Computed values

[DFT-r2SCAN] Sr₂Au₂Al (C2/m, No. 12): stiffness matrix element C11 = 46.3 GPa, stiffness matrix element C12 = 43.1 GPa, stiffness matrix element C13 = 29.2 GPa, stiffness matrix element C22 = 67.7 GPa, stiffness matrix element C23 = 31.4 GPa, stiffness matrix element C33 = 69.7 GPa